When the (110) surface plane of HfSi2TaW2 (Fmm2) (8.7 Å film) is calculated with PBEsol, the surface energy σ is 2.6 J m⁻².
When the (001) surface of CaLa4N4 (I4/m) (5.3 Å film) is calculated with AM05 (remark: doubtful: it includes the strain energy of another functional's geometry), the surface energy σ is 0.5 J m⁻².
We ran LDA on the (101) surface plane of Ni2Si2Sr (I4/mmm) (11.2 Å film) (remark: doubtful: it includes the strain energy of another functional's geometry) and found that its surface energy σ is 1.5 J m⁻².
We ran AM05 on the (110) surface of TiTaW2 (F-43m) (6.7 Å film) (remark: doubtful: it includes the strain energy of another functional's geometry) and found that its surface energy σ is 3.1 J m⁻².
We ran BEEF-vdW on the (101) surface of MgTi2Ir2 (P4/mbm) (10.9 Å film) (remark: doubtful: it includes the strain energy of another functional's geometry) and found that its surface energy σ is 2.0 J m⁻².
When the (101) surface plane of InRh2Ta2 (I4/mmm) (9.3 Å film) is calculated with HISS (remark: doubtful: it includes the strain energy of another functional's geometry), the surface energy σ is 2.6 J m⁻².
When the (110) surface plane of CuPtZr4 (P4/mmm) (4.6 Å film) is calculated with optB88-vdW (remark: doubtful: it includes the strain energy of another functional's geometry), the surface energy σ is 1.8 J m⁻².
We ran HSE06 on the (100) surface of Cd4SSe2Te (I-42m) (15.3 Å film) (remark: doubtful: the cell's symmetry or starting geometry may have kept it from a lower structure) and found that its surface energy σ is 0.7 J m⁻².
When the (10-10) surface plane of Al3NiY3Zn2 (P-62m) (12.0 Å film) is calculated with HSE06 (remark: doubtful: it includes the strain energy of another functional's geometry), the surface energy σ is 1.3 J m⁻².
When the (110) surface of NiB (I41/amd) (5.2 Å film) is calculated with HSE06 (remark: doubtful: it includes the strain energy of another functional's geometry), the surface energy σ is 1.8 J m⁻².
When the (100) surface of In6P5As (C2) (6.3 Å film) is calculated with PBEsol, the surface energy σ is 0.7 J m⁻².
When the (100) surface plane of AgAuPd (C2) (4.6 Å film) is calculated with BEEF-vdW (remark: doubtful: it includes the strain energy of another functional's geometry), the surface energy σ is 0.9 J m⁻².
When the (110) surface plane of CuNiV2 (P4/mmm) (5.3 Å film) is calculated with MACE-MPA-0 (machine-learned potential), the surface energy σ is 2.1 J m⁻².
When the (11-20) surface plane of AsBaO6V (P312) (5.0 Å film) is calculated with SCAN (remark: doubtful: it includes the strain energy of another functional's geometry), the surface energy σ is 0.3 J m⁻².
When the (001) surface of ZnVO3 (P-1) (10.0 Å film) is calculated with r2SCAN, the surface energy σ is 0.6 J m⁻².
We ran PBEsol on the (110) surface plane of AlCuRh2 (Fm-3m) (4.2 Å film) and found that its surface energy σ is 2.2 J m⁻².
When the (100) surface of Li2TlAsS4 (I-42m) (13.2 Å film) is calculated with HSE06, the surface energy σ is 0.2 J m⁻².
We ran r2SCAN on the (11-20) surface plane of Cd3Mg2SeTe4 (R3m) (9.0 Å film) and found that its surface energy σ is 0.3 J m⁻².
When the (101) surface plane of FSe2SrY (P4/nmm) (7.8 Å film) is calculated with r2SCAN, the surface energy σ is 0.6 J m⁻².
We ran PET-OMAD-S (machine-learned potential) on the (11-20) surface of Cd2Zn3S2Se3 (R3m) (4.0 Å film) and found that its surface energy σ is 0.3 J m⁻².
When the (100) surface plane of La2MgO6Si (I4/m) (10.7 Å film) is calculated with PBEsol+D3(BJ) (remark: doubtful: it includes the strain energy of another functional's geometry), the surface energy σ is 1.8 J m⁻².
When the (100) surface of AgZnVO4 (I-4) (7.6 Å film) is calculated with r2SCAN, the surface energy σ is 0.5 J m⁻².
When the (10-10) surface of SrPt2CuSi2 (P-3m1) (3.6 Å film) is calculated with HSE06 (remark: doubtful: it includes the strain energy of another functional's geometry), the surface energy σ is 1.6 J m⁻².
We ran PBEsol on the (100) surface plane of Ag2AlAu5 (Pbam) (14.0 Å film) and found that its surface energy σ is 1.2 J m⁻².
When the (11-20) surface of CoAg2Al2 (R3m) (7.0 Å film) is calculated with EAM (force field), the surface energy σ is 1.2 J m⁻².
When the (001) surface of W2Cr (Cmcm) (4.3 Å film) is calculated with PBEsol, the surface energy σ is 3.3 J m⁻².
When the (110) surface of WNi3Zn2 (P4/mmm) (5.6 Å film) is calculated with r²SCAN-L (remark: doubtful: it includes the strain energy of another functional's geometry), the surface energy σ is 2.1 J m⁻².
We ran PBEsol on the (010) surface plane of AuCa2Pt (Amm2) (7.8 Å film) and found that its surface energy σ is 0.9 J m⁻².
When the (11-20) surface plane of Co3Mn3Si2 (R3m) (5.9 Å film) is calculated with PBEsol (remark: doubtful: the cells may be in different spin or electronic states, so their differences needn't come from the stated change), the surface energy σ is 2.5 J m⁻².
We ran HSE06 on the (10-10) surface plane of ScZn2 (P63/mmc) (9.0 Å film) (remark: doubtful: it includes the strain energy of another functional's geometry) and found that its surface energy σ is 1.3 J m⁻².
We ran PET-MAD-S 1.6 (machine-learned potential) on the (010) surface of Fr2Tl3I5 (C2/m) (10.1 Å film) and found that its surface energy σ is 0.2 J m⁻².
We ran r2SCAN on the (100) surface plane of Ag2CuSbSe4 (I-42m) (5.7 Å film) and found that its surface energy σ is 0.5 J m⁻².